DFT results

Stillinger-Weber (force field) run on orthorhombic ordered CdS0.5Se0.5 (space group I212121, no. 24), -1% (001) biaxial strain finished: strain energy = 1.799 meV atom⁻¹, mean in-plane stress (negative in compression) = -1.103 GPa